Calculated properties

Compound & Case & Theory & Remark & Result \\
\hline
reaction MoCp2Cl2* → MoCp2Cl* + Cl* on Mo(110) precovered with 9.1 NH per nm² & in-plane cell area 1.75 nm² & r2SCAN+rVV10//rev-vdW-DF2 & the same calculation in rev-vdW-DF2 missed its lab check on clean surfaces' barriers; the layer has a lower arrangement that the search missed; the layer rearranges into a higher form than its reference, and a lower one may exist; any barrier to entering the layer is left out & transition-state energy relative to the gas-phase reactant -1.90 eV \\
reaction Ru(CH3)Cp(CO)2* → Ru(cyclo[CCHCHCHCH])(CH3)(CO)2* + H* on Ru(0001) precovered with 7.5 CO per nm² & in-plane cell area 1.59 nm² & RPBE//rev-vdW-DF2 & - & transition-state energy relative to the gas-phase reactant 2.31 eV; transition-state destabilization relative to the clean surface, both energies referenced to the gas (positive = less stable) 2.36 eV \\
surface reaction CH$_{3}$OH* → CH$_{2}$OH* + H* over Ir(111) in the presence of 1.9 adsorbed acac groups per nm² & 1.61 nm² cell, acac: acetylacetonate & optB88-vdW//rev-vdW-DF2 & the same calculation in rev-vdW-DF2 missed its lab check on clean surfaces' barriers; any barrier to entering the layer is left out & transition-state energy relative to the gas-phase reactant -0.11 eV \\